Calculated properties

compound & space group & functional & theoretical band gap [eV] \\
\hline
GeTiO3 & Amm2 & GW (G0W0 from PBE) & 3.92 \\